First-principles data

Within r²SCAN+rVV10, the etch step (*O)3Si(NH2) + HF(g) → (*O)3SiF + NH3(g) (HF replacing NH2) on α-cristobalite SiO$_{2}$(101) surface with 4.9 single silanols/nm² (1.63 nm² cell) is found to have a dipole moment change Δμ$_{z}$ per cell (z pointing out of the surface, after minus before the step, any volatile product removed) of -0.15 e Å. Within r²SCAN+rVV10 on rescaled rev-vdW-DF2 geometries, tungsten substituting for a single silicon atom 0.6 Å beneath the nickel-terminated (100) surface of delta-Ni$_{2}$Si (axes b < a < c) (remark: the same calculation in rev-vdW-DF2 missed its lab check on pure metals; the clean slab may be magnetic) is found to have a reaction energy ΔE for host + W(s) → W-substituted host + Si(s) of 2.87 eV. Within r²SCAN+rVV10//rev-vdW-DF2, AlH2(hfac) adsorbed on Al-terminated θ-CuAl2(001) (hfac: hexafluoroacetylacetonate) (remark: the same calculation in rev-vdW-DF2 missed its lab check on binding energies) is found to have a harmonic Gibbs free energy of adsorption at 10 Pa and 200 °C of -1.52 eV, a harmonic Gibbs free energy of adsorption at 10 Pa and 300 °C of -1.21 eV and a harmonic Gibbs free energy of adsorption at 10 Pa and 400 °C of -0.90 eV. Within optB88-vdW//rev-vdW-DF2, the cyclo[CCCCHCHCH] surface species on molybdenum (321) (remark: the same calculation in rev-vdW-DF2 missed its lab check) is found to have a formation energy referenced to gas-phase CH$_{4}$ and H$_{2}$ of 5.54 eV. Within DFT (r2SCAN), a Zn atom (bonded to 4 O; 3.47 Å from the defect) at an O vacancy (charge +2; the missing O was bonded to 1 In, 1 Ga and 2 Zn; nearest metals Zn at 1.9 Å, Ga at 2.1 Å, Zn at 2.5 Å, In at 3.0 Å and Ga at 3.1 Å) in amorphous form of InGaZnO$_{4}$ (remark: not checked against measurements; a learned potential made the glass; without the cell's charged background, about 0.2 eV higher per unit of positive charge; with the core hole its sign may differ) is found to have an initial-state Zn 1s core-level binding energy shift relative to the Zn average in the defect-free film of 0.53 eV and a ΔE$_{B}$(Zn 1s, initial state) with respect to the same site in the defect-free cell of 0.30 eV. Substitutional Mo in Os (space group P6$_{3}$/mmc, hexagonal) was studied in DFT (r2SCAN) (remark: not checked against measurements), where its solution energy of Mo relative to bulk Mo equals -0.34 eV. Within ωB97M-V//ωB97X-D3(BJ), the gas-phase ligand exchange MoO2F2 + SiH2Cl2 → MoH(O)2F + SiHCl2F (remark: not checked against measurements) is found to have a ΔH$_{rxn}$ at 298 K of -23.8 kJ/mol, a Gibbs free energy change for the reaction at 100 °C and 1 bar of -28.1 kJ/mol, a Gibbs free energy change for the reaction at 200 °C and 1 bar of -29.3 kJ/mol, a Gibbs free energy change for the reaction at 300 °C and 1 bar of -30.5 kJ/mol and a Gibbs free energy change for the reaction at 400 °C and 1 bar of -31.6 kJ/mol. an unsupported (110) slab of rutile TiO$_{2}$ (space group P42/mnm) containing 4 cation layers (2×1 cell, with 2 × (O replaced by NH) on each face per 38 Å² cell) was studied in one-shot HSE06 on r²SCAN+rVV10 orbitals and geometries (remark: not checked against measurements; sensitive to the arrangement of H), where its change in ionization potential relative to the bare film (from the bulk VBM, averaged over both surfaces) equals -1.63 eV. Within rev-vdW-DF2, solid Cu2(C6H8)(hfac)2 (C6H8 has SMILES C=CC#CCC) (molecular crystal, space group Aea2, 4 formula units per primitive cell, an ordered model of a disordered crystal) is found to have a mean r(Cu–O) of 1.956 angstrom, a mean r(Cu–C) of 1.979 angstrom, a shortest intermolecular C···H distance of 2.66 angstrom, a shortest intermolecular O···H distance of 2.40 angstrom, an intermolecular d$_{min}$(H···H) of 2.15 angstrom and an intermolecular d$_{min}$(Cu···Cu) of 3.33 angstrom. Mg$_{2}$Pb (space group Pnma, orthorhombic) (r2SCAN structure, axes b < a < c) was studied in HSE06 + Boltzmann transport with a constant mean free path (remark: not checked against measurements), where its transverse ordinary magnetoresistance Δρ/ρ$_{0}$ (three-axis mean, B × mean free path = 100 T·nm) equals 3.2 %, its transverse ordinary magnetoresistance Δρ/ρ$_{0}$ (three-axis mean, B × mean free path = 1000 T·nm) equals 73 %, its ordinary (orbital) longitudinal magnetoresistance averaged over three axes at a field–mean-free-path product of 100 T nm equals 1.1 % and its ordinary (orbital) longitudinal magnetoresistance averaged over three axes at a field–mean-free-path product of 1000 T nm equals 10 %. a N3≡Ga• dangling bond near the Al$_{2}$O$_{3}$/Al$_{0.25}$Ga$_{0.75}$N(0001) interface (0.9 Å into the Al0.25Ga0.75N from interface 1, the Ga face, (0001), of Al0.25Ga0.75N against Al2O3, total charge 0, reaction: Ga• + H2 → Ga-H + H) was studied in HISS (remark: one path at one site in one model; the end was held apart, and is no minimum; not checked against measurements), where its reverse barrier equals 0.12 eV and its energy change of the reaction (products minus reactants) equals 0.56 eV. Within r²SCAN+rVV10 on r²SCAN geometries, an Ni atom inserted into amorphous SiO$_{2}$ (charge 0, mean over cells) (remark: not checked against measurements; a learned potential made the glass) is found to have a migration energy barrier to a distance of 10 Å, referenced to the lowest site of 1.30 eV. Within ωB97M-V//ωB97X-D3(BJ), formation of the Sc(NCO)$_{2}$⁻ product ion from gas-phase Sc(NCO)$_{3}$⁻ by NCO loss (remark: not checked against measurements) is found to have a dissociation energy (T = 0 K) of 5.49 eV. A Ga atom (bonded to 5 O; 2.27 Å from the defect) at interstitial H (charge +1; as a hydroxyl; nearest metals Ga at 2.3 Å, Ga at 2.4 Å, Ga at 2.5 Å, In at 3.1 Å and In at 3.2 Å) in indium gallium oxide (amorphous, 1 In per 5 Ga) was studied in DFT (r2SCAN) (remark: not checked against measurements; a learned potential made the glass; without the cell's charged background, about 0.2 eV higher per unit of positive charge; with the core hole its sign may differ), where its initial-state Ga 1s core-level binding energy shift relative to the Ga average in the defect-free film equals 0.30 eV and its ΔE$_{B}$(Ga 1s, initial state) with respect to the same site in the defect-free cell equals 0.33 eV. the aqueous equilibrium [Pb(H2O)6]²⁺ + C6H4O2²⁻ ⇌ [Pb(C6H4O2)(H2O)2] + 4 H2O (ligand, in any protonation state: catecholate) was studied in PBE0-D3(BJ)/SMD//B3LYP-D4 with 12 explicit outer waters (remark: the same calculation in ωB97M-V/SMD missed its lab check; the method's mean absolute error on like measurements is 2.2 log units), where its log10 of the complex formation constant at 25 °C equals 16.4. Within RPBE//r²SCAN+rVV10, the reaction SiCl3CH3(g) → SiCl2CH3* + Cl* (dissociative adsorption) at two neighbouring top atoms (bare Si and bare Si) on otherwise H-covered 4H-SiC(0001) (0.98 nm² cell) (remark: not checked against measurements; its electronic state is in doubt) is found to have an energy change on going from the separated reactants to the product of -1.34 eV. Within HSE06-D3(BJ)//r²SCAN+rVV10, the reaction Ni* + 2 Hhfac(g) → Ni vacancy holding 2 H + Ni(hfac)2(g) at a top Ni atom (originally bonded to 5 O) on adsorbate-free NiO(100) (1.38 nm² cell) (remark: r2SCAN+rVV10 missed its lab check on which materials etch; a structure isn't fully relaxed; another spin state is close in energy) is found to have an energy of the overall reaction per atom removed of 0.24 eV. Within r²SCAN on r²SCAN+rVV10 geometries, an O atom (in C4O4W; bonded to C, and to Ru of the surface; O-C 1.22 Å, O-surface Ru 2.27 Å) of reacted W(CO)6 (split into C4O4W (on Al and Ru) and 2 × CO (on Ru)) on bare RuAl (110) substrate (coverage 1.00 per nm²) (remark: other products may be lower) is found to have an O Bader charge (ground state) of -1.16 e, a final-state Bader charge of O, including the core-hole charge of -0.76 e and a Bader electron gain ΔN of the adsorbate in response to core ionization (overestimates the transferred charge) of 0.86. Within ωB97X-D3(BJ), the gas-phase reaction Ru(cyclo[CHCHCHCHN])(EtCp) + SiH(NH2)3 → RuH(cyclo[CHCHCHCHN]) + Si(NH2)3(cyclo[C(CH2CH3)CHCHCHCH]) (second reactant: a molecular model of a hydride on nitride; surface modeled: silicon nitride) is found to have a Ru–C interatomic distance for the bond that reacts in the first reactant of 2.16 angstrom, a Mayer bond order (MBO) of the reactive Ru–C bond in the first reactant of 2.51, a Hirshfeld atomic charge on ruthenium in reactant 1 of 0.31 e, a separation between the Si and H atoms of the second reactant's reacting bond of 1.49 angstrom, a Mayer bond order of the reacting Si-H bond in the second reactant of 0.95 and a Hirshfeld charge of the silicon atom in the second reactant of 0.42 e. The reaction Si-N + H2 → Si-H + H-N of one molecule with one Si-N bond in amorphous Si3N4 (at one 1.74 Å bond picked as typical, with the attacked Si bonded to 4 N, and the leaving N to 3 Si at angles of 93° and 145° to the bond) was studied in PBE0-D3(BJ) on r²SCAN+rVV10 geometries (remark: a learned potential made the glass; the attacked bond doesn't fully break), where its theoretical E$_{g}$ (Γ point, TS) equals 5.17 eV and its theoretical zone-center band gap of the reacted supercell equals 5.25 eV. Within r²SCAN+rVV10, an In atom (in C2H6In; bonded to 2 C, and to 2 O of the surface) of reacted InMe3 (split into C2H6In (on O) and CH3 (on Al)) on Al$_{2}$O$_{3}$ (amorphous, 7.2 surface OH per nm²) (coverage 0.90 per nm²) (remark: one small patch, and a learned potential made the glass; the surface is metastable, as it has a lower form; other products may be lower) is found to have a shortest In–C bond of 2.15 angstrom, a max. In-C bond distance of 2.16 angstrom, a shortest adsorbate–surface In–O distance of 2.30 angstrom, a max. In-O bond length (adsorbate-substrate) of 2.43 angstrom and a z coordinate relative to the highest non-hydrogen atom of the slab without adsorbate of 0.2 angstrom. Mn at the Σ13 (431)[-111] symmetric tilt grain boundary in fcc Cu (one solute atom per 0.98 nm²) was studied in RPBE (remark: only its sign in r2SCAN was checked against measurements), where its Rice-Wang change in work of separation per solute atom, solute left in its as-cleaved position (negative if embrittling) equals 0.29 eV. CH$_{3}$C(CH$_{2}$)OH* → CH$_{3}$C(CH)OH* + H* on Co/Si-terminated CoSi$_{2}$(110) was studied in optB88-vdW//rev-vdW-DF2 (remark: not checked against measurements), where its energy change of the surface reaction, each species adsorbed on its own equals 0.30 eV. Substitutional Al in C (space group Fd$\bar{3}$m, cubic) was studied in hybrid DFT (HSE06), where its Al–C nearest-neighbour bond length for charge +1 equals 1.78 angstrom, its displacement of Al from the lattice site in charge state +1 equals 0.01 angstrom, its Al–C nearest-neighbour bond length for charge 0 equals 1.76 angstrom, its displacement of Al from the lattice site in charge state 0 equals 0.02 angstrom, its Al–C nearest-neighbour bond length for charge -1 equals 1.77 angstrom and its displacement of Al from the lattice site in charge state -1 equals 0.00 angstrom. Within RPBE ΔSCF on r²SCAN+rVV10 geometries, a Hf atom (bonded to 4 Cl, and to Ni of the surface) of intact adsorbed HfCl4 on bare NiAl (110) substrate (coverage 1.08 per nm²) (remark: not checked against measurements; less sure for a transition metal in a compound) is found to have a Hf 4f7/2 binding energy shift relative to Hf bonded to 4 Cl in gas-phase HfCl$_{4}$, with the work function of the adsorbate-free surface added of -3.45 eV. A C-on-Ge substitution in tetragonal GeO$_{2}$ was studied in DFT (r2SCAN) (remark: this charge state isn't settled), where its C–O nearest-neighbour bond length for charge 0 equals 1.30 angstrom and its displacement of C from the lattice site in charge state 0 equals 1.04 angstrom. gaseous Co(triaz)2 (triaz: 1,3-diisopropyltriazenido) was studied in ωB97M-V//PBE0-D3(BJ) (remark: a ground state's spin is unsure), where its energy of the doublet relative to the quartet equals 23.8 kJ/mol. Within r²SCAN-D4//PBE0-D3(BJ), the gas-phase reaction WCl5(SMe) → WCl5 + SMe (remark: not checked against measurements; spin-orbit coupling is treated only roughly) is found to have a BDE_298 of 159.4 kJ/mol. Within transition-state theory on r²SCAN+rVV10, (cyclopentadienyl)tris(dimethylamido)hafnium adsorbed on a full inhibitor layer of N,N-dimethylaniline (bound by PhNMe2 → C8H10N* + ½ H2; 1.9 per nm²), less one molecule per cell, on bare Ru(0001) (1.57 nm² cell, gas at 10 Pa) (remark: not checked against measurements; with estimated vibrations) is found to have a log10 θ$_{eq}$ of the intact molecule at 250 °C, neglecting reactions of -2.5. the aqueous cleavage of the Si-N bond of Si(NH2)2(OH)-NHSiH3 (a cluster model of silicon nitride) by HF with HCl (3 further explicit waters, etchant at 1 mol/L, its parts already together, associative path) was studied in ωB97M-V/C-PCM//B3LYP-D4 (remark: this method missed its lab check; probably overstates the barrier, as another protonated group would leave first; ωB97M-V's Si-N barriers are far below those from measured etch rates), where its effective activation Gibbs energy at 25 °C (maximum rise above the lowest preceding minimum, reactants included) equals 42.2 kJ/mol and its per-bond log10 TST rate (rate in s⁻¹) for 1 M preassociated etchant at T = 25 °C equals 5.4. An O atom (neighbours Zn at 1.93 Å (which has 4 O), In at 2.08 Å (5 O), In at 2.17 Å (6 O); 3.85 Å from the defect) at an O vacancy holding two H (charge 0; as two H on metals; the missing O was bonded to 3 In and 1 Zn; nearest metals In at 2.1 Å, Zn at 2.3 Å, In at 2.5 Å, In at 2.6 Å and Zn at 3.4 Å) in amorphous In-Ga-Zn oxide (In:Ga:Zn = 1:1:2) was studied in HSE06 ΔSCF on r²SCAN geometries (remark: not checked against measurements; a learned potential made the glass; includes a lasting rearrangement of the glass), where its O 1s core-level shift (CLS) from the mean O binding energy in the pristine film equals -0.85 eV. Within r²SCAN + T-matrix and Boltzmann transport, an Al-on-Si substitution in zinc-blende GeSi (ordered model, charge -1, no free-carrier scattering, 1e20 defects/cm³) (remark: this method missed its lab check on dopants that give free carriers; the change in the bonds probably reaches beyond the atoms calculated; the real, disordered material conducts heat much less well) is found to have a LTC at 300 K with a 20 nm boundary MFP of 9.44 W/(m·K), a LTC at 300 K with a 100 nm boundary MFP of 23.6 W/(m·K) and a LTC at 300 K with a 1000 nm boundary MFP of 53.8 W/(m·K).